| crystal | case | theory | remark | effective coordination number of P | mean bond length of P [Å] | effective coordination number of O | mean bond length of O [Å] |
|---|---|---|---|---|---|---|---|
| P21/c monoclinic phase of Hf0.5Zr0.5O2 with Al dopants on 6.25% of cation sites and P co-dopants on 6.25% | unstressed, disorder represented by a single Hf14Zr14Al2P2O64 quasirandom cell | r2SCAN+rVV10 | a more distorted form of the stress-free monoclinic phase is lower | 4.0 | 1.549 | 3.0 | 2.033 |